Calculated properties

With PBE0-D3(BJ)//ωB97X-D3(BJ), we obtain for electron ionization of gaseous InCl2(AsH3) with neutral loss of InCl2 to leave AsH3⁺ and 2 free electrons (remark: not checked against measurements) a 0 K thermochemical limit for the reaction of 10.08 eV.
With r2SCAN meta-GGA, we obtain for a random fcc Cu0.917Pt0.083 solid solution a mean Bader partial charge of Cu of 0.06 e and a mean Bader partial charge of Pt of -0.68 e.
Calculations on Rh adatom on free-standing 1T-phase PtSe2 monolayer with a single Pt monovacancy (at the transition state for passing through) with r²SCAN+rVV10 yield a deformation energy of the sheet of 2.89 eV.
With rev-vdW-DF2, we obtain for HCO adsorbed on NiSi(111) exposing both Ni and Si atoms a net atoms-in-molecules (AIM) charge of the adsorbate of -1.92 e, a Δφ on adsorption at 1.16 nm² per adsorbate of -0.01 eV and a maximum harmonic vibrational wavenumber of the adsorbate of 2989 1/cm.
Calculations on the aqueous conversion of [CoF2(H2O)4] (octahedral, quartet) to [CoF2(H2O)2] (tetrahedral, quartet) (balanced by liquid water) with r²SCAN-D4/SMD//B3LYP-D4 with no outer waters (remark: not checked against measurements) yield a ΔG° at 25 °C of 6.3 kJ mol⁻¹.
Calculations on Ti adatom on free-standing O-doped 1H-MoTe2 monolayer (one upper-face Te replaced by O) with RPBE on r²SCAN+rVV10 geometries (remark: not checked against measurements; a trap on the path costs more to leave; assumes that the spin changes freely) yield an energy barrier for penetration through the sheet from above, measured from the landing site of 2.05 eV and a penetration barrier from below, relative to the landing site of 1.65 eV.
With r²SCAN with semicore states, we obtain for the 28 In atoms in amorphous indium gallium zinc oxide with an atomic ratio of In:Ga:Zn = 2:2:1 (defect-free, quenched sample 3) (remark: such values missed their lab check, which had only other elements; a learned potential made the glass) an avg. ¹¹⁵In QCC magnitude (C_Q, all sites) of 218 MHz, a magnitude of the ¹¹⁵In quadrupole coupling constant C_Q averaged over the 6 atoms with 5 O nearest neighbors of 246 MHz and a magnitude of the ¹¹⁵In quadrupole coupling constant C_Q averaged over the 21 atoms with 6 O nearest neighbors of 202 MHz.
Calculations on a free-standing [100] nanowire (d = 1.73 nm) of Al3Sc (Pm-3m) (56 atoms per repeat, as Al42Sc14, 300 K, current along the wire) with RPBE on rescaled r²SCAN geometries (remark: not checked against measurements) yield a ballistic conductance of 10.4 G₀, a specific ballistic conductance G_b/A of 0.337 ×10¹⁵ S/m², a Sharvin conductance per unit area relative to the bulk value of 0.588 and a conductivity normalised by its bulk value at the same constant τ of 0.346.
Calculations on the gas-phase dissociative electron attachment e⁻ + SnMe(OMe)3 → Sn(OMe)3 + CH3⁻ with PBE0-D3(BJ)//ωB97X-D3(BJ) (remark: not checked against measurements) yield a 0 K thermochemical limit for the reaction of 2.82 eV.
Calculations on the reaction Ru(tmm)(CO)2* + H2 → Ru(tmm)(CO)2(H2) (which leaves the surface) on amorphous Si3N4 with 4.3 NH2 and 4.3 NH per nm², carrying the product of Ru(tmm)(CO)3 → Ru(tmm)(CO)2* + CO (1.16 nm² cell) with ωB97M-V//r²SCAN+rVV10 (remark: not checked against measurements; a higher saddle may lie on the way; its edge-sharing tetrahedra may be unusually reactive; one patch of a glass that a learned potential made; the slab has a lower form) yield an energy barrier with respect to the adsorbed state of 1.02 eV and an apparent activation energy relative to the separated reactants of 0.90 eV.
With transition-state theory on r²SCAN+rVV10, we obtain for the reaction Si-O + NH3 → Si-NH2 + H-O of one molecule with one Si-O bond in Si4O5N2 in non-crystalline form (at one 1.62 Å bond picked as typical, with the attacked Si bonded to 3 O and 1 N, and the leaving O to 2 Si at an angle of 124° to the bond) (remark: not checked against measurements; a learned potential made the glass; may be several orders of magnitude too high; the attacked bond doesn't fully break; no tunnelling or back reaction) a common logarithm of the rate constant in s⁻¹ at T = 25 °C, given a molecule neighboring the bond of -30.8 and a base-10 logarithm of the per-bond reaction rate in s⁻¹ under equilibrium with the gas phase (p = 1 bar, T = 25 °C) of -34.3.
With HSE06 on r²SCAN geometries, we obtain for an O vacancy holding one H (charge 0; as H on metal; the missing O was bonded to 2 Ga and 2 Zn; nearest metals Zn at 1.9 Å, Zn at 2.0 Å, Ga at 2.4 Å, Ga at 2.4 Å and Zn at 3.1 Å) in non-crystalline Ga-Zn oxide of metal composition Ga:Zn = 1:1 (remark: not checked against measurements; a learned potential made the glass; this form is never the stable one in HSE06) an RMS field spread σ_B of the whole In, Ga and H EPR hyperfine pattern about its center of gravity of 79.4 mT, an overall ESR hyperfine broadening from In, Ga and H nuclei (standard deviation σ, single dominant nucleus excluded) of 3.0 mT and a participation ratio P of the spin distribution (~160-atom cell, whole cell = 1) of 0.038.
Calculations on the aqueous cleavage of the Si-N bond of Si(OH)3-NHCH3 (a cluster model of SiCN) by HF with H3O⁺ (3 further explicit waters, etchant at 1 mol/L, its parts already together, associative path) with r²SCAN-D4/SMD//B3LYP-D4 (remark: this method missed its lab check; the change with temperature is unreliable; ωB97M-V's Si-N barriers are far below those from measured etch rates) yield a log10(k_Eyring/s⁻¹) per bond at 80 °C with 1 mol/L pre-associated etchant of 7.5.
Calculations on gaseous SnF3 (name: tin trifluoride) with binary-encounter-Bethe (BEB) theory on Hartree-Fock orbitals with an ωB97M-V threshold yield a peak value of the total electron ionisation cross-section Q_ion of 5.70 Å².
With PBE0-D3(BJ)//ωB97X-D3(BJ), we obtain for gaseous Fe(iPr-amd) (name: (N,N'-diisopropylacetamidinato)iron) (remark: the quartet is spin-contaminated, so the true gap may differ much; a ground state's spin is unsure) a ΔE_el(sextet → quartet) of 0.31 eV.
Calculations on a Ga atom (neighbours O at 1.89, 1.93, 1.94, 1.97 and 2.22 Å; nearest metal In at 2.99 Å; 2.28 Å from the defect) at interstitial H (charge +1; as a hydroxyl; nearest metals Ga at 2.3 Å, In at 2.5 Å, In at 2.5 Å, Ga at 2.7 Å and Ga at 2.9 Å) in non-crystalline In-Ga oxide of metal composition In:Ga = 1:2 with LAK ΔSCF on r²SCAN geometries (remark: not checked against measurements; a learned potential made the glass; without the cell's charged background, about 0.2 eV higher per unit of positive charge) yield a Ga 2p core-level shift (CLS) from the mean Ga binding energy in the pristine film of 0.41 eV.
Calculations on the reaction PH3(g) + H* → PH2* + H2(g) (exchange with a surface group; the molecule's H atom bonds to the surface group's H atom, and the rest of the molecule stays on the surface) at a surface P atom on H-covered GaP(001)-2×2 (one H on each dimer, 1.18 nm² cell) with transition-state theory on ωB97M-V//r²SCAN+rVV10 (remark: not checked against measurements) yield a log10 of the reaction rate per free site in s⁻¹ from the gas at 1 Torr and 400 °C of -14.2, a log10 of the reaction rate per free site in s⁻¹ from the gas at 1 Torr and 550 °C of -11.1, a log10 of the reaction rate per free site in s⁻¹ from the gas at 1 Torr and 700 °C of -9.0, a log₁₀ of the first-order rate constant for reaction from the adsorbed state, in s⁻¹, at 400 °C of -7.3, a log₁₀ of the first-order rate constant for reaction from the adsorbed state, in s⁻¹, at 550 °C of -4.0 and a log₁₀ of the first-order rate constant for reaction from the adsorbed state, in s⁻¹, at 700 °C of -1.6.
Calculations on Mg on the Al site in CuAu-ordered GaAlAs2 (P-4m2) (an ordered alloy, in the growth that favours it most, with chemical potentials relative to the elements of -1.28 eV for Mg and -1.19 eV for Al) with r²SCAN with HSE06 band edges (remark: not checked against measurements) yield an E_f(q = -1, E_F = E_VBM) of 1.31 eV and a defect formation energy E^f for a mid-gap Fermi level of 0.39 eV.
Calculations on the gas-phase DEA reaction LuI3 + e⁻ → LuI2⁻ + I with CCSD(T)//ωB97X-D3(BJ) (remark: not checked against measurements) yield a 0 K thermochemical limit for the reaction of 1.71 eV.
Calculations on pentakis(dimethylamido)tantalum adsorbed on a full inhibitor layer of butanethiol (bound by BuSH → C4H9S* + ½ H2; 6.1 per nm²) on clean Cu(111) (1.48 nm² cell) with r²SCAN+rVV10 (remark: not checked against measurements) yield a ΔE_ads for the molecularly adsorbed state (negative = stable) of -0.50 eV.
With transition-state theory on r²SCAN+rVV10 (no better than guessing on published processes), we obtain for the initial uptake of MoO2Br2 after the inhibitor acetylacetone (enol) (100 Pa; a layer with a one-molecule gap in each cell wherever it stays) on bare Mo(110) versus amorphous Si3N4 with 4.3 NH2 and 4.3 NH per nm² (precursor at 10 Pa) (remark: this method missed its lab check on sticking probabilities; first steps on ideal surfaces, not a film's selectivity; one patch of a glass that a learned potential made; the slab has a lower form; this approach missed its lab check on selectivity; uptake on Mo(110) may be too high) a log10(R_Mo(110)/R_Si3N4) for uptake at 250 °C of 0.0, a log10(R_Mo(110)/R_Si3N4) for uptake at 400 °C of 0.0 and a log10(R_Mo(110)/R_Si3N4) for uptake at 550 °C of 5.2.
Calculations on a Ga atom (bonded to 5 O; 3.76 Å from the defect) at interstitial H (charge -1; as H on metal; nearest metals Zn at 1.6 Å, Zn at 1.7 Å, In at 3.2 Å, In at 3.4 Å and Zn at 3.4 Å) in a-InGaZnO4 (low density, 5.53 g/cc) with HSE06 on r²SCAN geometries (remark: such values missed their lab check; a learned potential made the glass; usually not the lowest form at this charge) yield a ⁷¹Ga QCC (C_Q) of -17.0 MHz.
With transition-state theory on rev-vdW-DF2//r²SCAN+rVV10, we obtain for the reaction [S]* + HfCp(NMe2)3 → NMe2* + [S]Hf(C5H5)(NMe2)2* (HfCp(NMe2)3 = (cyclopentadienyl)tris(dimethylamido)hafnium) at a full inhibitor layer of butanethiol (bound by BuSH → C4H9* + S* + ½ H2; 2.7 per nm²) on clean W(110) (1.48 nm² cell, gas at 10 Pa) (remark: not checked against measurements; from a constrained structure, not a true saddle; the product can fall back, so it assumes a further step that takes 1 s; with estimated vibrations) a log10 of the net rate per site in s⁻¹ at 150 °C, ignoring competing reactions of -27.2, a log10 of the net rate per site in s⁻¹ at 250 °C, ignoring competing reactions of -25.8 and a log10 of the net rate per site in s⁻¹ at 350 °C, ignoring competing reactions of -24.9.
Calculations on the gas-phase reaction Si(nPr)(NMe2)3 → SiH(NMe2)3 + propene with PBE0-D3(BJ) yield a transition-state imaginary wavenumber (magnitude) of 443 1/cm, a r‡(C···H), breaking of 1.845 Å, a r‡(Si···C), breaking of 2.267 Å and a forming Si-H bond length in the transition state of 1.576 Å.
With r²SCAN+rVV10, we obtain for a single Co adatom on Ru(0001) covered by one pseudomorphic Cu layer (remark: not checked against measurements; a lower route may have been missed; the added element's arrangement is assumed) an E_a (exchange mechanism, adatom with surface atom) of 0.375 eV.
With HISS + transition-state theory with a kT/h prefactor, we obtain for an O vacancy near the interface of amorphous SiO2 on amorphous InGaZnO4 (1.3 Å into the amorphous InGaZnO4 from interface 1, total charge +1, reaction: H in the O vacancy → the vacancy + H on a nearby anion) (remark: one path at one site in one model; not checked against measurements) a lg(k_f/s⁻¹), ZPE-corrected, at 125 °C of -9.1 and a lg(k_f/s⁻¹), ZPE-corrected, at 400 °C of 0.1.
Calculations on the reaction O-H* + MoO2Cl2 → O-MoO2Cl* + HCl at a full inhibitor layer of ethanol (bound by EtOH + OH* → C2H5O* + H2O; 3.4 per nm²) on amorphous SiO2 with 4.1 OH per nm² (1.45 nm² cell, gas at 10 Pa) with transition-state theory on rev-vdW-DF2//r²SCAN+rVV10 (remark: not checked against measurements; one patch of a glass that a learned potential made; the slab has a lower form; with estimated vibrations) yield a log10 of the net rate per site in s⁻¹ at 250 °C, ignoring competing reactions of -8.0, a log10 of the net rate per site in s⁻¹ at 400 °C, ignoring competing reactions of -6.5 and a log10 of the net rate per site in s⁻¹ at 550 °C, ignoring competing reactions of -5.4.
Calculations on the electron-attachment-induced cleavage of vapor-phase GaFCl2 into neutral GaCl2 and the atomic fluorine anion with B2GP-PLYP-D3(BJ)//ωB97X-D3(BJ) (remark: not checked against measurements) yield a 0 K thermochemical limit for the reaction of 1.82 eV.
Calculations on the reaction O-H* + Hf(NMe2)4 → O-Hf(NMe2)3* + HNMe2 (Hf(NMe2)4 = tetrakis(dimethylamido)hafnium) at a full inhibitor layer of pivalic acid (bound by tBuCOOH + OH* → C5H9O2* + H2O; 3.3 per nm²) on amorphous HfO2 with 6.7 OH per nm² (1.19 nm² cell) with HSE06-D3(BJ)//r²SCAN+rVV10 (remark: not checked against measurements; a surface atom is drawn up, over an unknown barrier; an unconfirmed saddle; one patch of a glass that a learned potential made) yield an apparent activation energy relative to the separated reactants of 1.90 eV, an energy barrier with respect to the adsorbed state of 2.57 eV and a ΔE_TS, inhibited minus uninhibited surface, each at its best site of 3.96 eV.
With LC-ωPBE-D3(BJ)/SMD//B3LYP-D4, we obtain for the ethylenediamine-assisted Si–O hydrolysis step in the aqueous etching of SiO2 (modeled by the Si(OSiH3)F2-OSiH3 cluster) (3 further explicit waters, etchant at 1 mol/L, associative path) (remark: this method missed its lab check) a relative Gibbs energy of the pre-reactive complex (25 °C, separated reactants as zero) of 31.4 kJ mol⁻¹, a Gibbs energy of activation Δ‡G for TS1 measured from the isolated reactants (formation of the Si-O bond, 25 °C) of 38.8 kJ mol⁻¹, a free-energy difference at 25 °C (first intermediate, an adduct, minus separated reactants) of 20.5 kJ mol⁻¹, a ΔG‡ of TS2 (2 H transfers) measured from the separated reactants at 25 °C of 16.0 kJ mol⁻¹, a ΔG of the second intermediate vs. separated reactants (adduct, 25 °C) of -31.6 kJ mol⁻¹ and a free energy of adduct intermediate IM3 with respect to the isolated reactants at 25 °C of -17.0 kJ mol⁻¹.
Calculations on interstitial O in 3C-SiC (F-43m) with HSE06 hybrid DFT (remark: a further charge may be stable; a lower state may be missing; this method missed its lab check) yield an only stable charge state of 0.00 e.
Calculations on gaseous C2H⁺ (triplet, cation of: ethynyl radical) with ωB97X-D3(BJ) yield a zero-point energy of 0.408 eV.